Simulation summary

Q: What does r²SCAN give for LaYCu4 (space group Immm)?
A: The calculated band gap is 0.00 eV.

Task: estimate the r²SCAN result for a (131) slab of Hf2ZrO6 (hafnium zirconium oxide) (space group Pca21) (remark: may be polar).
Answer: specific surface energy 1.60 J m⁻²

Q: What does r²SCAN+rVV10 give for CsSn9Se12S6 (space group P-3m1)?
A: The shear modulus μ is 8 GPa and the modulus of elasticity is 20 GPa.

Q: What does r²SCAN give for 4H-SiC?
A: The enthalpy of formation is -0.29 eV atom⁻¹.
In experiments on it, the formation enthalpy is -66.6 kJ/mol (4H).